DFT results

TiSnGe₄Si₂O₁₆ (Pmm2, orthorhombic) was studied in MACE-MPA-0 (machine-learned potential), where its bulk modulus B equals 214 GPa. Within PET-OMat-S (machine-learned potential), Hf₂Ta₃C₅ (Immm, orthorhombic) is found to have a bulk modulus B of 277 GPa. Within MACE-MPA-0 (machine-learned potential), Al3As2Sb (P3m1) is found to have a bulk modulus B of 69 GPa. Within GFN1-xTB (tight binding), ordered Ge₁.₂₅Si₀.₇₅C (Pm, monoclinic) is found to have a bulk modulus B of 109 GPa. Within PET-OMat-S (machine-learned potential), Na₃In₂CoO₆ (C2/m, monoclinic) is found to have a bulk modulus B of 90 GPa. ordered Sn₀.₇₅Si₀.₂₅O₂ (C2, monoclinic) was studied in rigid-ion Morse (force field), where its bulk modulus B equals 156 GPa. Within PET-OMat-S (machine-learned potential), ordered PbSi₁.₅Ge₂.₅ (C2, monoclinic) is found to have a bulk modulus B of 54 GPa. Within PBEsol, Ga₄Al₃PAs₆ (R3m, rhombohedral) is found to have a bulk modulus B of 72 GPa. Within rigid-ion Morse (force field), ordered Sr₀.₅Ca₀.₅SnO₃ (Fm-3m, cubic) is found to have a bulk modulus B of 157 GPa. Within PBEsol, Li₂Mg₃As₂Se (P4/mmm, tetragonal) is found to have a bulk modulus B of 54 GPa. Within PET-OMat-S (machine-learned potential), VMnN (I4₁md, tetragonal) is found to have a bulk modulus B of 108 GPa. Within MACE-MPA-0 (machine-learned potential), Ir₃Pd (Pm-3m, cubic) is found to have a bulk modulus B of 328 GPa. Within MACE-MPA-0 (machine-learned potential), Sc₃V₃Tl₂C₂ (P-4m2, tetragonal) is found to have a bulk modulus B of 106 GPa. Fe3Rh3SiGe2 (P-6) was studied in SevenNet-l3i5 (machine-learned potential), where its bulk modulus B equals 169 GPa. Within PET-OMat-S (machine-learned potential), Zn₂Al₃CrS₈ (R-3m, rhombohedral) is found to have a bulk modulus B of 86 GPa. Co₂NiRuSi₈ (Pmm2, orthorhombic) was studied in MACE-MPA-0 (machine-learned potential), where its bulk modulus B equals 177 GPa. Within GFN1-xTB (tight binding), GeCSi₁₄ (Pm, monoclinic) is found to have a bulk modulus B of 88 GPa. zinc-blende InSb (F-43m) was studied in PBE, where its bulk modulus B equals 37 GPa. When it is measured, the bulk modulus is 47 GPa (zincblende). ordered Cd₀.₂₅Hg₀.₂₅Zn₀.₅Se₀.₇₅S₀.₂₅ (Pm, monoclinic) was studied in MACE-MPA-0+D3(BJ) (machine-learned potential), where its bulk modulus B equals 55 GPa. Within PET-MAD-S 1.6 (machine-learned potential), Hf3Nb5C5N3 (Amm2) is found to have a bulk modulus B of 259 GPa. Within MACE-MPA-0 (machine-learned potential), TaNb₂C₃ (Immm, orthorhombic) is found to have a bulk modulus B of 351 GPa. In₂GaTe₃ (Immm, orthorhombic) was studied in LDA, where its bulk modulus B equals 53 GPa. Within PET-OMat-S (machine-learned potential), ordered PbSe₀.₅S₀.₅ (P4/mmm, tetragonal) is found to have a bulk modulus B of 51 GPa. Within MACE-MPA-0+D3(BJ) (machine-learned potential), ScGaO₃ (R3c, rhombohedral) is found to have a bulk modulus B of 179 GPa.